formula; symmetry; system; method; remark; result
a free-standing (001) film of 6 cation layers cut from monoclinic (P21/c) HfO2; -; 2×1 cell, bare, doped with 1 Y for Hf and 1 interstitial H per 53 Å² cell, dopants in the middle layers; one-shot HSE06 on r2SCAN+rVV10 orbitals and geometries; "not checked against measurements; the k-mesh can miss a band edge"; "ionization energy of the surface with the higher vacuum level 8.17 eV; ionisation energy I measured to the lower of the slab's two vacuum levels 7.89 eV; χ (face with higher E_vac) 2.99 eV; electron affinity relative to the lower of the film's two vacuum levels 2.72 eV; calculated VBM–CBM gap (counting any surface states) 5.17 eV"
the reaction CH3CH2I* → CH2CH2I* + H* on Rh(111) precovered with 5.0 I per nm²; -; 1.01 nm² cell; RPBE//rev-vdW-DF2; -; "ETS relative to the gas-phase reactant 2.24 eV; transition-state energy relative to that on the clean surface, both referenced to the gas phase 2.30 eV"
GaAs(110) (initially clean) + 4.4 HBr(ads) per nm²; -; removal of one surface atom as GaBr(g), lateral cell area of 1.35 nm²; r2SCAN+rVV10; "not checked against measurements; an upper bound"; lowest removal energy found among the sites, with any ligands supplied by the surface 3.67 eV
amorphous In-Ga-Zn-O (In:Ga:Zn = 1:3:6); -; "O atom (bonded to 1 In, 2 Ga and 1 Zn; 2.58 Å from the defect) at an O vacancy (charge 0; the missing O was bonded to 1 Ga and 3 Zn; nearest metals Zn at 1.7 Å, Zn at 1.7 Å, Zn at 1.9 Å, Ga at 2.1 Å and Ga at 3.3 Å)"; LAK on r2SCAN geometries; "such values missed their lab check; a learned potential made the glass"; NQCC C_Q for ¹⁷O 4.49 MHz
tetragonal ZrO2 (P42/nmc) whose O sites are 3.12% vacant, uncompensated; -; epitaxially constrained to the polar phase's -2% biaxially strained (001) plane, in its own most stable orientation, Zr32O62 cell; HSE06 on r2SCAN+rVV10 geometries; the same calculation in r2SCAN+rVV10 missed its lab check; film energy relative to the polar orthorhombic phase (Pca2_1) film 10.4 meV per formula unit
ordered Mg0.5Zn0.5Se; P-4m2; titanium dopant on a magnesium site (TiMg), ordered structure, atoms exchanged with the bulk elements; hybrid DFT (HSE06); "a hybrid suits this metal reservoir poorly; not checked against measurements"; "ΔHf (EF = E_VBM + Eg/2) 0.48 eV; energetically most favorable charge state, Fermi level halfway between VBM and CBM 1 e; defect formation energy of the +2 charge state for EF at the valence band edge -1.50 eV; defect formation energy of the +1 charge state for EF at the valence band edge -0.99 eV; defect formation energy of the 0 charge state for EF at the valence band edge 0.80 eV"
Ti_Co at the Si-terminated CoSi2(111)/β-Si3N4(0001) coincidence interface; -; solute coverage 1 atom per 0.49 nm², 4:1 coincidence cell, 0° rotation, Si3N4 strained -1.2% and -1.2%; DFT-PBEsol; "not checked against measurements; an idealized interface, with no sites tried inside the Si3N4; depends on the coverage, as the cell is narrow"; segregation energy from its most stable form, off the lattice sites beside an empty Co site, in bulk CoSi2 (negative if bound) (most stable site) -0.42 eV
reactant complex of the gas-phase ligand exchange MoO2(acac)2 + BH3 → MoH(O)2(acac) + BH2OC(CH3)(CHC(CH3)(O)); -; "singlet; acac: acetylacetonate"; PBE0-D3(BJ)//ωB97X-D3(BJ); not checked against measurements; enthalpy relative to the separated reactants at 298 K -93.1 kJ mol⁻¹
vacuum-separated ZrO2 (110) slab containing 8 cation planes and constructed from the non-centrosymmetric orthorhombic structure (space group Pca2_1); -; top and bottom surfaces each losing 3 O per 37 Å² cell and gaining 2 F per O lost, polar direction c; r2SCAN+rVV10; "not checked against measurements; it may have no barrier to the lower form; only metastable"; "bond length averaged over cation layer 1 as counted from each of the two surfaces 2.061 angstrom; bond length averaged over cation layer 2 as counted from each of the two surfaces 2.147 angstrom; bond length averaged over cation layer 3 as counted from each of the two surfaces 2.149 angstrom; bond length averaged over cation layer 4 as counted from each of the two surfaces 2.137 angstrom"
α-AlF3(01-12) plus one AlF3 unit; -; reaction Al(dmae)3* → Al(dmae)3(g) (dmae = 2-dimethylaminoethoxide) at the added Al atom (originally bonded to 5 F), lateral cell area of 1.92 nm²; RPBE//r2SCAN+rVV10; not checked against measurements; energy to desorb the etch product 0.63 eV
SiO2(101) (α-cristobalite, 4.9 single silanols/nm²); -; "band of the bend of OH bonded to Si (mixed with the bend of CH bonded to two C and Hf; one mode per cell) at the reacting site after the step O-Hf(C5H5)2Cl* + H2O → O-Hf(C5H5)2(OH)* + HCl (earlier: HfCp2Cl2 binds at O-H and loses Cl as HCl), lateral cell size 1.6 nm²"; rev-vdW-DF2; "not checked against measurements; the product may have lower forms"; per-cell infrared absorption intensity for light polarized normal to the surface 42 km/mol
wurtzite AlN; P63mc; Zn on Al's site next to interstitial H, net spin 1 μB at charge +1 and 0 μB at charge 0; hybrid DFT (HSE06); -; "ΔQ (+1/0) 1.28 amu^½ Å; maximum ionic displacement between the +1 and 0 charge states 0.12 angstrom"
an extra V atom in amorphous Ru70Ta30; -; relaxed from the largest voids, mean over sites; DFT (r2SCAN); "this method missed its lab check; a learned potential made the glass; some hops end in hardly any well; single hops understate the barrier to diffusion"; lowest barrier for a single hop 1.57 eV
surface reaction cyclo[C(CH3)(NCH3)N(CH3)SiH2]* -> cyclo[C(CH3)(NCH3)N(CH3)SiH]* + H* on mixed Ni–Si-terminated NiSi(010) (cell setting with b < a < c); -; -; optB88-vdW//rev-vdW-DF2; "the same calculation in rev-vdW-DF2 missed its lab check; a bond is so stretched that an adsorbate may be little more than its pieces; no saddle, as the path falls straight to the products"; activation energy along the proposed path, from the adsorbed reactant 0.01 eV
periclase (magnesium monoxide); -; technetium dopant on a magnesium site (TcMg), net magnetization 2 μB (q = +1), 1 μB (q = 0); hybrid DFT (HSE06); -; "donor level (0/+) above Ev 4.10 eV; donor level (0/+) below Ec 2.44 eV"
monoclinic hafnium(IV) oxide; P21/c; defect pair of the copper interstitial and an yttrium dopant on a hafnium site (Cu_i–Y_Hf), charge -1, spin 1/2, about C1 symmetry, nucleus: Hf with 7 O at 2.04 to 2.26 Å, 4.28 Å from the atom with the most spin; r2SCAN on HSE06 geometries; "hardly checked against measurements for such a metal; this charge is never the stable one; the orbital term is left out, and may be large; the isotropic part lacks core polarization"; "A_iso(¹⁷⁷Hf) 39.7 MHz; dipolar ¹⁷⁷Hf hyperfine coupling constant T (A∥ = a_iso + 2T) 1.14 MHz"
an O vacancy in amorphous Sn-Zn oxide (Sn:Zn = 1:1); -; mean over sites; hybrid DFT (HSE06); "a learned potential made the glass; probably too shallow; leaves out levels buried in the valence band, so may be too shallow; some of its traps are shallow in r2SCAN, and may ionise in a larger cell"; EKS − E_CBM for the filled defect level, q = 0 -1.29 eV
tetragonal (P42/nmc) Hf0.75Zr0.25O2 with Ti on 6.25% of the cation sites; -; stress-free, one quasi-random Hf23Zr7Ti2O64 cell; r2SCAN+rVV10; the tetragonal cell is distorted, and is tetragonal only on average; mass density 9.183 g/cm^3
oxygen vacancy (V_O) close to the interface between amorphous La2O3 and amorphous SiO2; -; 5.8 Å into the amorphous La2O3 from interface 2, site bonded to 3 La, EF at the VBM of amorphous La2O3, vs. O2 molecules; DFT (r2SCAN); "one site in one model; a lower structure may be missing; not checked against measurements"; E_form(q = +2) -0.66 eV
diamond cubic Si; Fd-3m; N on Si's site next to Se on Si's site, charge 0, spin 1/2, about C3v symmetry, nucleus: Si with 3 Si at 2.33 to 2.35 Å and 1 Se at 2.42 Å, with the most spin, mean of 3 alike; r2SCAN on HSE06 geometries; "the cell is far too small for this state; sensitive to the k-mesh; the isotropic part lacks core polarization"; "isotropic hyperfine constant a(²⁹Si) -16.3 MHz; anisotropic HF interaction constant b for ²⁹Si (defined by A∥ = a + 2b) -6.20 MHz"
near-interface V_Al, SiO2 on the polar faces of Al0.25Ga0.75N; -; in Al0.25Ga0.75N, 3.9 Å from interface 2 (Al0.25Ga0.75N (000-1), N face, against SiO2), 4 N neighbours; TASK; "one site in one model; shallow levels aren't counted; the defect moves or rebonds away from this site"; "equilibrium trap charge state with the Fermi level at Ev of Al0.25Ga0.75N 3 e; q(EF = E_CBM), Al0.25Ga0.75N -3 e"
Ga at the As site near the interface of pseudomorphic In0.5Ga0.5As on an InP(001) substrate; -; 9.6 angstroms inside the In0.5Ga0.5As from interface 2, at a site with 2 Ga and 2 In bonds; HISS; "one site in one model; the same calculation in HSE06 missed its lab check"; ε(0/-1) − E_VBM, In0.5Ga0.5As 0.55 eV
bixbyite In2O3; Ia-3; Au on In's site, S6-symmetric In site, neutral, 1e20 defects/cm³; PBEsol (partly with r2SCAN force constants) + T-matrix and Boltzmann transport; the same calculation in r2SCAN missed its lab check; "kL (T = 200 K) 17.9 W/(m K); kL (T = 400 K) 8.40 W/(m K); kL (T = 600 K) 5.74 W/(m K)"
amorphous Al3O3N; -; reaction Al-N + H2 → Al-H + H-N of one molecule with one Al-N bond, at one 1.97 Å bond picked as typical, with the attacked Al bonded to 3 O and 2 N, and the leaving N to 4 Al at angles of 88°, 98° and 124° to the bond; r2SCAN on r2SCAN+rVV10 geometries; "the same calculation in r2SCAN+rVV10 missed its lab check on reaction energies; a learned potential made the glass; other bonds change too; the search is unsure in glasses with a metal"; energy of reaction from the separated gas molecule and glass, negative when energetically favored 2.21 eV
otherwise H-terminated Ge(001)-2×1; -; band of the antisymmetric deformation of GeH3 bonded to Ge (4 modes per cell) at the reacting site after the step Ge2H6(g) → GeH3* + GeH3* (at the two atoms of one dimer (bare Ge and bare Ge)), lateral cell size 2.6 nm²; r2SCAN+rVV10; "not checked against measurements; the product may have lower forms"; per-cell infrared absorption intensity for light polarized normal to the surface 3.0 km/mol
amorphous In-Zn oxide (In:Zn = 1:2); -; "O atom (bonded to 1 In and 2 Zn; 2.96 Å from the defect) at an O vacancy holding one H (charge +1; as H on metal; the missing O was bonded to 2 In and 2 Zn; nearest metals Zn at 1.9 Å, In at 2.3 Å, Zn at 2.6 Å, In at 2.7 Å and Zn at 3.1 Å)"; LAK on r2SCAN geometries; "such values missed their lab check; a learned potential made the glass"; NQCC C_Q for ¹⁷O 3.13 MHz
the reaction CHCCHCHC* → CHCHC* + CHC* on Ir(100); -; -; harmonic transition-state theory on RPBE//rev-vdW-DF2; -; "log10 kf(200 °C) in s⁻¹ -2.9; log10 kf(300 °C) in s⁻¹ 0.0; log10 kf(400 °C) in s⁻¹ 2.1; log10 of the reverse rate constant in s⁻¹ at 300 °C, per site at unit coverages 1.8"
amorphous Al2SiO5; -; reaction Al-O + HBr → Al-Br + H-O of one molecule with one Al-O bond, at one 1.92 Å bond picked for a low transition state and for a low product, with the attacked Al bonded to 5 O, and the leaving O to 3 Al at angles of 124° and 127° to the bond; PBE0-D3(BJ) on r2SCAN+rVV10 geometries; a learned potential made the glass; "calculated supercell bandgap at the Γ point prior to insertion of the molecule 6.62 eV; calculated Eg (supercell, Γ, pre-reaction complex) 6.32 eV; calculated HOMO–LUMO gap of the transition-state cell at Γ 6.48 eV; calculated Γ-point band gap of the product supercell 5.94 eV"
ZrSi2; Cmcm; Be migration by the interstitial mechanism, axes c < a < b; DFT (r2SCAN); not checked against measurements; "migration barrier within the (010) plane 2.24 eV; Em (3D), upper bound 3.59 eV; formation energy of the highest transition state for Be migration, referenced to bulk Be 3.14 eV"
pristine Al(111); -; ordered monolayer of the phosphonic acid C12H27O3P (R-PO(OH)2 → RPO3* + H2, R = dodecyl); BEEF-vdW on rev-vdW-DF2 geometries; "not checked against measurements; a thicker slab binds a little more weakly; a small difference, which magnifies errors"; energy change per molecule added on taking the packing density from 3.63 to 4.15 per nm² (negative if energy is released) -3.3 eV
unsupported 6-cation-layer ZrO2 (001) slab cleaved from the monoclinic P21/c phase; -; 2×1 surface cell, unpassivated surfaces, 1 Ta_Zr and 1 N_O co-doping per 54 Å² supercell, dopants in the next-to-outermost cation layer; one-shot HSE06 on r2SCAN+rVV10 orbitals and geometries; not checked against measurements; Ta solution energy with monoclinic TaON as source and monoclinic ZrO2 as sink 0.321 eV per Ta
nickel monoaluminide; Pm-3m; chromium diffusion via vacancies, replacing aluminum, with an aluminum-site vacancy as its partner; RPBE on r2SCAN geometries; the same calculation in r2SCAN missed its lab check; Q at fixed vacancy concentration 1.96 eV